Relaxed structures from a DFT study of Au at the coincidence interface of Mo(110) with Al-terminated α-Al2O3(0001)

They can include metastable forms and reference structures, such as a clean host or a free molecule. Learned potentials proposed many of the starting structures, and made any amorphous part.

A periodic cell (Al32AuMo69O48), relaxed in r2SCAN with the first 27 atoms held:
150
Lattice="6.3667 5.1451 0 -5.4572 7.7176 0 0.1768 0.0924 24.0714" pbc="T T T"
O 5.239 6.445 20.442
O 1.099 3.025 20.467
O 3.167 4.872 20.519
O 0.704 5.77 20.513
O -1.648 6.896 20.548
O 0.429 8.667 20.546
O -2.083 9.647 20.523
O 0.149 11.355 20.457
O -1.373 4.248 20.568
O 2.981 7.551 20.59
O -4.165 8.044 20.561
O 2.474 10.257 20.609
Al -0.515 2.808 21.089
Al 4.003 3.462 21.083
Al -3.272 6.664 21.111
Al 1.34 7.282 21.09
Mo -1.256 5.036 23.339
Mo 3.264 7.663 23.337
Mo 2.335 2.534 23.378
Mo 1.412 5.126 23.393
Mo -4.881 7.73 23.399
Mo 2.358 10.253 23.37
Mo 4.191 5.142 23.454
Mo -2.11 7.685 23.47
Mo -0.348 10.283 23.501
Mo 0.545 7.733 23.584
Mo -0.367 2.527 23.663
Mo 1.302 1.138 1.512
Mo -2.381 3.745 1.493
Mo 3.079 3.727 1.48
Mo 0.387 3.756 1.54
Mo -3.254 6.301 1.472
Mo -0.547 6.291 1.524
Mo 2.191 6.312 1.497
Mo -1.464 8.899 1.54
Mo 1.311 8.879 1.533
Mo 0.389 11.448 1.488
Mo 4.888 6.279 1.562
Mo -0.542 2.44 3.745
Mo -1.458 5.007 3.737
Mo 1.275 5.008 3.736
Mo 4.009 5.003 3.736
Mo -5.076 7.581 3.748
Mo 0.366 7.58 3.748
Mo -0.538 10.158 3.736
Mo 2.19 10.158 3.745
Mo 2.187 2.44 3.754
Mo -2.359 7.581 3.753
Mo 3.094 7.587 3.759
Mo 1.262 1.136 5.962
Mo -2.362 3.716 5.976
Mo 0.354 3.711 5.975
Mo 3.094 3.709 5.955
Mo -3.265 6.282 5.97
Mo -0.535 6.299 5.971
Mo 2.187 6.29 5.955
Mo 4.91 6.283 5.967
Mo -1.464 8.86 5.968
Mo 1.265 8.861 5.98
Mo 0.371 11.421 5.974
Mo 3.979 4.964 8.143
Mo -0.554 2.414 8.193
Mo 2.196 2.415 8.202
Mo -1.457 5.003 8.206
Mo 1.283 5.017 8.163
Mo -5.107 7.539 8.172
Mo -2.381 7.574 8.188
Mo 0.37 7.584 8.17
Mo 3.088 7.57 8.194
Mo -0.538 10.129 8.21
Mo 2.195 10.124 8.207
Mo 4.753 6.035 10.287
Mo 2.185 6.26 10.346
Mo 1.153 1.088 10.36
Mo -2.335 3.708 10.395
Mo 0.56 3.852 10.375
Mo -3.237 6.338 10.427
Mo -0.533 6.347 10.414
Mo 0.368 11.337 10.385
Mo 3.107 3.605 10.473
Mo -1.475 8.848 10.466
Mo 1.331 8.872 10.479
Au -0.658 2.381 12.112
Mo 2.231 1.926 12.38
Mo -1.419 5.017 12.386
Mo 2.401 10.336 12.451
Al 2.986 7.71 12.927
Al 1.613 4.677 13.202
Al 6.154 5.268 13.344
Al -0.923 8.494 13.337
O 2.277 6.237 13.837
O 1.895 8.822 13.948
O 2.476 3.303 13.988
O -0.014 4.456 13.985
O -0.224 7.058 14.037
O -2.627 8.391 14.012
O 1.648 11.611 13.951
O 0.528 1.611 14.111
O 4.606 5.037 14.074
O -2.315 5.595 14.054
O 4.347 7.639 14.076
O -0.39 9.993 14.088
Al 4.07 3.539 14.914
Al -0.534 2.918 14.999
Al -3.23 6.83 14.97
Al 1.271 7.372 14.985
Al -0.826 5.679 15.292
Al 3.808 6.246 15.281
Al 1.009 10.115 15.297
Al 1.925 1.807 15.373
O 3.188 4.711 16.134
O 0.909 3.093 16.201
O -1.353 4.094 16.173
O 0.762 5.977 16.162
O 5.323 6.652 16.224
O -1.822 6.946 16.221
O 2.733 7.533 16.185
O -4.072 7.931 16.178
O 0.488 8.553 16.201
O -1.971 9.866 16.206
O 2.568 10.498 16.175
O 0.025 11.418 16.211
Al 3.422 9.092 17.042
Al 1.621 4.608 17.056
Al 6.157 5.236 17.069
Al -1.117 8.462 17.088
Al -0.452 2.847 17.59
Al 4.101 3.481 17.551
Al -3.187 6.694 17.584
Al 1.365 7.352 17.578
O 0.415 1.434 18.348
O 4.762 5.027 18.334
O 2.487 3.387 18.359
O 0.219 4.4 18.354
O -2.343 5.309 18.401
O 2.224 5.964 18.37
O -0.252 7.223 18.39
O 4.296 7.898 18.386
O -2.519 8.237 18.38
O 2.044 8.883 18.387
O -0.519 9.785 18.372
O 1.576 11.72 18.392
Al 1.912 1.77 19.389
Al -0.79 5.645 19.404
Al 3.764 6.289 19.378
Al 1.004 10.115 19.407
Al 1.651 4.525 19.626
Al 6.167 5.151 19.637
Al -1.102 8.386 19.674
Al 3.474 9.052 19.671

A slab (Al32AuMo69O48), relaxed in r2SCAN with the first 27 atoms held:
150
Lattice="6.3667 5.1451 0 -5.4572 7.7176 0 0 0 35.6" pbc="T T F"
O 1.099 3.025 13.116
O 5.239 6.445 13.091
O 0.149 11.355 13.106
O -1.373 4.248 13.217
O 3.167 4.872 13.168
O 0.704 5.77 13.162
O -1.648 6.896 13.197
O 2.981 7.551 13.239
O -4.165 8.044 13.21
O 0.429 8.667 13.195
O -2.083 9.647 13.171
O 2.474 10.257 13.258
Al -0.515 2.808 13.738
Al 4.003 3.462 13.732
Al 1.34 7.282 13.739
Al -3.272 6.664 13.76
Mo 2.335 2.534 16.026
Mo -1.256 5.036 15.988
Mo 1.412 5.126 16.042
Mo -4.881 7.73 16.048
Mo 3.264 7.663 15.986
Mo 2.358 10.253 16.019
Mo 4.191 5.142 16.103
Mo -2.11 7.685 16.119
Mo 0.545 7.733 16.233
Mo -0.348 10.283 16.15
Mo -0.367 2.527 16.312
Al 1.684 4.624 6.51
Al 6.235 5.263 6.501
Al -1.047 8.481 6.504
Al 3.499 9.127 6.515
O 2.569 3.195 6.647
O 0.497 1.674 6.665
O 0.028 4.401 6.686
O 4.578 5.042 6.676
O -2.232 5.534 6.677
O 2.315 6.181 6.67
O -0.163 7.057 6.666
O 4.385 7.701 6.653
O -2.702 8.254 6.684
O 1.844 8.899 6.694
O -0.41 10.032 6.67
O 1.659 11.553 6.66
Al 4.071 3.538 7.548
Al -0.478 2.894 7.553
Al -3.207 6.753 7.563
Al 1.34 7.395 7.566
Al 1.954 1.799 7.814
Al -0.776 5.657 7.826
Al 3.773 6.303 7.814
Al 1.044 10.157 7.827
O 0.932 3.06 8.835
O -1.36 4.055 8.812
O 3.188 4.697 8.789
O 0.764 5.971 8.832
O 5.309 6.617 8.821
O -4.087 7.906 8.802
O 0.462 8.55 8.823
O -1.965 9.823 8.826
O 2.583 10.464 8.843
O 0.023 11.415 8.839
O -1.8 6.912 8.856
O 2.75 7.563 8.853
Al 1.613 4.587 9.694
Al 6.155 5.234 9.694
Al -1.126 8.442 9.715
Al 3.43 9.084 9.721
Al -0.458 2.836 10.157
Al 4.092 3.468 10.153
Al -3.196 6.685 10.17
Al 1.35 7.338 10.168
O 0.399 1.43 10.992
O 2.493 3.373 11.015
O 0.218 4.381 11.002
O 4.761 5.015 10.982
O 2.218 5.961 11.027
O -0.249 7.217 11.05
O 4.309 7.889 11.043
O -2.524 8.224 11.027
O -0.529 9.782 11.024
O 1.581 11.708 11.044
O -2.349 5.306 11.06
O 2.038 8.868 11.052
Al 1.915 1.78 11.99
Al -0.787 5.644 12.015
Al 3.77 6.29 11.988
Al 1.005 10.122 12.015
Al 1.652 4.528 12.254
Al 6.171 5.154 12.259
Al -1.102 8.386 12.297
Al 3.473 9.05 12.308
Mo 1.484 1.244 18.245
Mo -2.2 3.844 18.227
Mo 3.262 3.832 18.205
Mo -3.075 6.401 18.199
Mo 2.372 6.411 18.223
Mo 0.568 11.55 18.218
Mo 0.565 3.858 18.262
Mo -0.367 6.392 18.251
Mo 5.073 6.383 18.287
Mo -1.285 8.999 18.264
Mo 1.49 8.98 18.256
Mo -0.359 2.544 20.482
Mo 2.37 2.546 20.481
Mo -1.275 5.116 20.469
Mo 1.461 5.114 20.476
Mo 4.187 5.119 20.472
Mo -4.894 7.689 20.474
Mo -2.175 7.69 20.486
Mo 0.553 7.691 20.485
Mo 3.277 7.697 20.483
Mo -0.359 10.273 20.47
Mo 2.373 10.269 20.473
Mo 1.457 1.264 22.707
Mo -2.178 3.831 22.702
Mo 0.554 3.838 22.71
Mo 3.287 3.832 22.714
Mo -3.084 6.407 22.705
Mo -0.351 6.411 22.706
Mo 2.372 6.399 22.71
Mo 5.105 6.403 22.698
Mo -1.283 8.981 22.713
Mo 1.452 8.976 22.707
Mo 0.554 11.544 22.7
Mo -0.351 2.551 24.938
Mo -1.263 5.116 24.936
Mo 1.469 5.138 24.943
Mo 4.202 5.109 24.913
Mo -4.91 7.688 24.929
Mo -2.163 7.709 24.931
Mo 0.532 7.695 24.908
Mo 3.27 7.667 24.927
Mo -0.354 10.254 24.947
Mo 2.368 10.266 24.921
Mo 2.372 2.555 24.969
Mo 1.449 1.206 27.15
Mo -2.198 3.822 27.145
Mo 3.382 3.88 27.075
Mo -0.389 6.386 27.114
Mo 2.38 6.394 27.059
Mo -1.306 8.977 27.133
Mo 1.466 8.98 27.12
Mo 0.557 11.572 27.136
Mo 0.578 3.837 27.203
Mo -3.135 6.419 27.173
Mo 5.124 6.456 27.154
Mo 2.419 10.208 29.014
Mo -0.519 2.669 29.112
Mo -1.342 5.023 29.091
Au 2.299 2.645 29.237

A slab (Al32AuMo69O48), relaxed in r2SCAN with the first 27 atoms held:
150
Lattice="6.3667 5.1451 0 -5.4572 7.7176 0 0 0 35.6" pbc="T T F"
O 1.099 3.025 13.116
O 5.239 6.445 13.091
O 0.149 11.355 13.106
O -1.373 4.248 13.217
O 3.167 4.872 13.168
O 0.704 5.77 13.162
O -1.648 6.896 13.197
O 2.981 7.551 13.239
O -4.165 8.044 13.21
O 0.429 8.667 13.195
O -2.083 9.647 13.171
O 2.474 10.257 13.258
Al -0.515 2.808 13.738
Al 4.003 3.462 13.732
Al 1.34 7.282 13.739
Al -3.272 6.664 13.76
Mo 2.335 2.534 16.026
Mo -1.256 5.036 15.988
Mo 1.412 5.126 16.042
Mo -4.881 7.73 16.048
Mo 3.264 7.663 15.986
Mo 2.358 10.253 16.019
Mo 4.191 5.142 16.103
Mo -2.11 7.685 16.119
Mo 0.545 7.733 16.233
Mo -0.348 10.283 16.15
Mo -0.367 2.527 16.312
Al 1.685 4.624 6.51
Al 6.235 5.263 6.499
Al -1.048 8.481 6.503
Al 3.499 9.127 6.514
O 2.569 3.195 6.646
O 0.497 1.675 6.664
O 0.028 4.401 6.686
O 4.578 5.043 6.675
O -2.232 5.535 6.676
O 2.314 6.181 6.669
O -0.164 7.057 6.665
O 4.385 7.702 6.652
O -2.702 8.254 6.683
O 1.844 8.899 6.693
O -0.41 10.033 6.669
O 1.659 11.553 6.659
Al 4.071 3.538 7.548
Al -0.478 2.894 7.553
Al -3.207 6.753 7.563
Al 1.34 7.395 7.566
Al 1.954 1.799 7.814
Al -0.776 5.657 7.824
Al 3.773 6.303 7.813
Al 1.044 10.157 7.825
O 0.932 3.061 8.835
O -1.36 4.055 8.811
O 3.187 4.698 8.788
O 0.764 5.972 8.831
O 5.309 6.618 8.82
O -4.088 7.906 8.801
O 0.462 8.551 8.822
O -1.965 9.823 8.826
O 2.582 10.464 8.842
O 0.022 11.415 8.839
O -1.801 6.913 8.855
O 2.75 7.563 8.852
Al 1.613 4.588 9.694
Al 6.154 5.235 9.693
Al -1.127 8.442 9.714
Al 3.43 9.085 9.72
Al -0.458 2.836 10.157
Al 4.092 3.468 10.153
Al -3.196 6.686 10.169
Al 1.35 7.338 10.168
O 0.399 1.43 10.992
O 2.493 3.373 11.015
O 0.218 4.382 11.002
O 4.761 5.015 10.981
O 2.218 5.961 11.027
O -0.249 7.217 11.05
O 4.309 7.889 11.043
O -2.524 8.224 11.027
O -0.529 9.782 11.023
O 1.581 11.708 11.044
O -2.349 5.306 11.06
O 2.038 8.868 11.052
Al 1.915 1.78 11.989
Al -0.787 5.644 12.014
Al 3.77 6.29 11.987
Al 1.005 10.122 12.015
Al 1.652 4.527 12.254
Al 6.171 5.154 12.259
Al -1.101 8.386 12.297
Al 3.473 9.05 12.308
Mo 1.484 1.242 18.242
Mo -2.203 3.844 18.226
Mo 3.26 3.831 18.207
Mo -3.075 6.403 18.199
Mo 2.372 6.41 18.224
Mo 0.568 11.547 18.219
Mo 0.563 3.854 18.262
Mo -0.365 6.391 18.252
Mo 5.073 6.38 18.286
Mo -1.284 9 18.265
Mo 1.49 8.979 18.256
Mo -0.356 2.548 20.479
Mo 2.368 2.546 20.486
Mo -1.275 5.116 20.465
Mo 1.463 5.118 20.48
Mo 4.191 5.114 20.472
Mo -4.896 7.687 20.483
Mo -2.178 7.685 20.484
Mo 0.551 7.693 20.479
Mo 3.282 7.694 20.479
Mo -0.361 10.268 20.465
Mo 2.37 10.265 20.481
Mo 1.451 1.257 22.701
Mo -2.168 3.833 22.71
Mo 0.544 3.836 22.711
Mo 3.292 3.833 22.71
Mo -3.073 6.403 22.703
Mo -0.355 6.407 22.706
Mo 2.369 6.398 22.697
Mo 5.091 6.401 22.711
Mo -1.279 8.98 22.717
Mo 1.461 8.977 22.704
Mo 0.557 11.547 22.709
Mo -0.353 2.548 24.941
Mo 2.349 2.566 24.946
Mo 1.477 5.135 24.926
Mo 4.194 5.109 24.91
Mo -4.911 7.673 24.919
Mo -2.174 7.715 24.922
Mo 0.541 7.677 24.907
Mo 3.276 7.672 24.937
Mo 2.372 10.267 24.92
Mo -1.267 5.117 24.963
Mo -0.357 10.26 24.955
Mo 3.234 3.82 27.13
Mo 2.374 6.389 27.064
Mo 5.136 6.404 27.143
Mo -0.319 6.482 27.076
Mo -1.252 8.984 27.117
Mo 1.454 8.984 27.12
Mo 1.472 1.237 27.159
Mo -2.286 3.757 27.172
Mo 0.518 3.881 27.2
Mo -3.073 6.392 27.155
Mo 0.571 11.564 27.171
Mo 2.211 10.326 28.952
Mo -0.173 2.522 29.132
Mo 2.189 2.465 29.077
Au -1.294 5.101 29.254

A slab (Al32AuMo70O48), relaxed in r2SCAN with the first 27 atoms held:
151
Lattice="6.3667 5.1451 0 -5.4572 7.7176 0 0 0 35.6" pbc="T T F"
O 1.099 3.025 13.116
O 5.239 6.445 13.091
O 0.149 11.355 13.106
O -1.373 4.248 13.217
O 3.167 4.872 13.168
O 0.704 5.77 13.162
O -1.648 6.896 13.197
O 2.981 7.551 13.239
O -4.165 8.044 13.21
O 0.429 8.667 13.195
O -2.083 9.647 13.171
O 2.474 10.257 13.258
Al -0.515 2.808 13.738
Al 4.003 3.462 13.732
Al 1.34 7.282 13.739
Al -3.272 6.664 13.76
Mo 2.335 2.534 16.026
Mo -1.256 5.036 15.988
Mo 1.412 5.126 16.042
Mo -4.881 7.73 16.048
Mo 3.264 7.663 15.986
Mo 2.358 10.253 16.019
Mo 4.191 5.142 16.103
Mo -2.11 7.685 16.119
Mo 0.545 7.733 16.233
Mo -0.348 10.283 16.15
Mo -0.367 2.527 16.312
Al 1.685 4.624 6.51
Al 6.235 5.263 6.5
Al -1.048 8.481 6.503
Al 3.499 9.127 6.514
O 2.569 3.195 6.646
O 0.497 1.675 6.664
O 0.028 4.401 6.686
O 4.578 5.042 6.675
O -2.232 5.535 6.676
O 2.314 6.181 6.669
O -0.164 7.057 6.665
O 4.385 7.702 6.653
O -2.702 8.254 6.683
O 1.844 8.899 6.694
O -0.41 10.032 6.669
O 1.659 11.553 6.659
Al 4.071 3.538 7.548
Al -0.478 2.894 7.553
Al -3.207 6.753 7.563
Al 1.34 7.395 7.566
Al 1.954 1.799 7.814
Al -0.776 5.657 7.825
Al 3.773 6.303 7.813
Al 1.044 10.157 7.826
O 0.932 3.06 8.835
O -1.36 4.055 8.811
O 3.187 4.698 8.789
O 0.764 5.971 8.831
O 5.309 6.617 8.82
O -4.087 7.906 8.801
O 0.462 8.551 8.822
O -1.965 9.823 8.826
O 2.582 10.464 8.842
O 0.022 11.415 8.839
O -1.8 6.913 8.855
O 2.75 7.563 8.853
Al 1.613 4.587 9.694
Al 6.155 5.235 9.693
Al -1.126 8.442 9.715
Al 3.43 9.085 9.72
Al -0.458 2.836 10.157
Al 4.092 3.468 10.153
Al -3.196 6.685 10.169
Al 1.35 7.338 10.168
O 0.399 1.43 10.992
O 2.493 3.373 11.015
O 0.218 4.381 11.002
O 4.761 5.015 10.982
O 2.218 5.961 11.027
O -0.249 7.217 11.05
O 4.309 7.889 11.043
O -2.524 8.224 11.027
O -0.529 9.782 11.023
O 1.581 11.708 11.044
O -2.349 5.306 11.06
O 2.038 8.868 11.052
Al 1.915 1.78 11.99
Al -0.788 5.644 12.014
Al 3.77 6.29 11.987
Al 1.005 10.122 12.015
Al 1.652 4.528 12.254
Al 6.171 5.154 12.259
Al -1.102 8.386 12.297
Al 3.473 9.05 12.308
Mo 1.485 1.243 18.243
Mo -2.201 3.845 18.226
Mo 3.261 3.832 18.205
Mo -3.075 6.402 18.2
Mo 2.372 6.411 18.224
Mo 0.569 11.55 18.218
Mo 0.563 3.855 18.264
Mo -0.365 6.393 18.252
Mo 5.072 6.383 18.287
Mo -1.283 9 18.266
Mo 1.492 8.98 18.256
Mo -0.356 2.548 20.479
Mo 2.371 2.547 20.482
Mo -1.276 5.119 20.469
Mo 1.463 5.118 20.475
Mo 4.19 5.115 20.475
Mo -4.897 7.689 20.478
Mo -2.175 7.688 20.484
Mo 0.554 7.691 20.484
Mo 3.279 7.699 20.486
Mo -0.359 10.268 20.466
Mo 2.37 10.271 20.477
Mo 1.455 1.257 22.7
Mo -2.179 3.831 22.705
Mo 0.548 3.843 22.703
Mo 3.291 3.837 22.707
Mo -3.079 6.407 22.707
Mo -0.353 6.411 22.705
Mo 2.371 6.404 22.704
Mo 5.098 6.403 22.705
Mo -1.274 8.982 22.71
Mo 1.455 8.98 22.717
Mo 0.565 11.546 22.714
Mo -0.356 2.553 24.92
Mo 2.366 2.569 24.918
Mo -1.274 5.127 24.937
Mo 1.469 5.147 24.939
Mo 4.191 5.11 24.915
Mo -4.92 7.668 24.928
Mo -2.167 7.706 24.933
Mo 0.554 7.696 24.912
Mo 3.275 7.672 24.948
Mo -0.356 10.258 24.958
Mo 2.379 10.262 24.954
Mo 1.492 1.289 27.091
Mo 3.268 3.834 27.136
Mo -0.404 6.41 27.129
Mo 2.37 6.409 27.074
Mo 5.134 6.396 27.134
Mo -1.262 8.984 27.105
Mo 0.511 11.539 27.139
Mo -2.155 3.804 27.171
Mo 0.57 3.869 27.178
Mo -3.105 6.4 27.209
Mo 1.482 8.989 27.153
Mo 2.2 2.463 29.078
Mo -0.266 2.551 29.102
Mo -1.352 5.073 29.13
Mo 2.568 10.099 29.137
Au -4.554 7.587 29.371

A slab (Al32AuMo69O48), relaxed in r2SCAN with the first 27 atoms held:
150
Lattice="6.3667 5.1451 0 -5.4572 7.7176 0 0 0 35.6" pbc="T T F"
O 1.099 3.025 13.116
O 5.239 6.445 13.091
O 0.149 11.355 13.106
O -1.373 4.248 13.217
O 3.167 4.872 13.168
O 0.704 5.77 13.162
O -1.648 6.896 13.197
O 2.981 7.551 13.239
O -4.165 8.044 13.21
O 0.429 8.667 13.195
O -2.083 9.647 13.171
O 2.474 10.257 13.258
Al -0.515 2.808 13.738
Al 4.003 3.462 13.732
Al 1.34 7.282 13.739
Al -3.272 6.664 13.76
Mo 2.335 2.534 16.026
Mo -1.256 5.036 15.988
Mo 1.412 5.126 16.042
Mo -4.881 7.73 16.048
Mo 3.264 7.663 15.986
Mo 2.358 10.253 16.019
Mo 4.191 5.142 16.103
Mo -2.11 7.685 16.119
Mo 0.545 7.733 16.233
Mo -0.348 10.283 16.15
Mo -0.367 2.527 16.312
Al 1.685 4.624 6.509
Al 6.235 5.263 6.499
Al -1.048 8.481 6.502
Al 3.499 9.127 6.512
O 2.569 3.195 6.645
O 0.497 1.675 6.663
O 0.028 4.401 6.685
O 4.578 5.043 6.675
O -2.232 5.535 6.675
O 2.314 6.181 6.668
O -0.164 7.057 6.664
O 4.385 7.702 6.652
O -2.702 8.254 6.682
O 1.844 8.899 6.692
O -0.41 10.033 6.668
O 1.659 11.553 6.658
Al 4.071 3.538 7.547
Al -0.478 2.894 7.552
Al -3.207 6.753 7.561
Al 1.34 7.395 7.564
Al 1.954 1.799 7.812
Al -0.776 5.657 7.823
Al 3.773 6.303 7.812
Al 1.044 10.157 7.824
O 0.932 3.061 8.833
O -1.36 4.055 8.81
O 3.187 4.698 8.787
O 0.764 5.971 8.83
O 5.309 6.617 8.819
O -4.088 7.907 8.8
O 0.461 8.551 8.821
O -1.965 9.823 8.825
O 2.582 10.464 8.841
O 0.022 11.415 8.838
O -1.801 6.913 8.854
O 2.75 7.563 8.851
Al 1.613 4.588 9.693
Al 6.155 5.235 9.692
Al -1.126 8.442 9.714
Al 3.43 9.085 9.719
Al -0.458 2.836 10.156
Al 4.092 3.468 10.152
Al -3.196 6.686 10.168
Al 1.35 7.338 10.167
O 0.399 1.43 10.991
O 2.493 3.373 11.014
O 0.218 4.382 11.001
O 4.761 5.015 10.981
O 2.218 5.961 11.026
O -0.249 7.217 11.049
O 4.309 7.889 11.042
O -2.524 8.224 11.026
O -0.529 9.782 11.022
O 1.58 11.709 11.043
O -2.349 5.306 11.059
O 2.038 8.868 11.051
Al 1.914 1.779 11.989
Al -0.788 5.644 12.014
Al 3.77 6.29 11.987
Al 1.005 10.122 12.014
Al 1.652 4.527 12.254
Al 6.171 5.154 12.259
Al -1.102 8.386 12.296
Al 3.473 9.05 12.307
Mo 1.488 1.243 18.242
Mo -2.203 3.848 18.22
Mo 3.263 3.834 18.206
Mo -3.075 6.403 18.199
Mo 2.374 6.411 18.223
Mo 0.57 11.55 18.219
Mo 0.567 3.854 18.261
Mo -0.367 6.391 18.254
Mo 5.077 6.386 18.29
Mo -1.283 9 18.267
Mo 1.491 8.979 18.256
Mo -0.36 2.546 20.473
Mo 2.371 2.545 20.489
Mo -1.267 5.121 20.463
Mo 1.465 5.117 20.479
Mo 4.191 5.112 20.474
Mo -4.894 7.687 20.48
Mo -2.174 7.692 20.485
Mo 0.556 7.695 20.482
Mo 3.281 7.697 20.489
Mo -0.357 10.269 20.465
Mo 2.375 10.271 20.481
Mo 1.46 1.262 22.703
Mo -2.173 3.831 22.704
Mo 0.552 3.835 22.706
Mo 3.304 3.835 22.705
Mo -3.08 6.401 22.704
Mo -0.357 6.416 22.701
Mo 2.373 6.404 22.688
Mo 5.108 6.394 22.703
Mo -1.267 8.98 22.727
Mo 1.445 8.979 22.709
Mo 0.557 11.547 22.725
Mo -0.349 2.538 24.945
Mo -1.268 5.128 24.945
Mo 1.464 5.122 24.855
Mo 4.164 5.133 24.929
Mo -4.907 7.676 24.936
Mo -2.167 7.707 24.937
Mo 0.585 7.676 24.93
Mo 3.286 7.69 24.857
Mo 2.37 2.551 24.953
Mo -0.354 10.265 24.968
Mo 2.379 10.261 24.95
Mo -0.465 6.38 27.124
Mo 5.217 6.43 27.124
Mo -1.252 8.935 27.139
Mo 0.546 11.592 27.136
Mo 1.525 1.269 27.186
Mo -2.201 3.756 27.179
Mo 3.289 3.753 27.151
Mo 0.586 3.908 27.178
Mo -3.14 6.396 27.184
Au 2.377 6.405 27.207
Mo 1.462 9.055 27.152
Mo 2.288 2.594 29.049
Mo 2.461 10.218 29.047
Mo -0.276 2.617 29.08
Mo -1.337 5.048 29.08
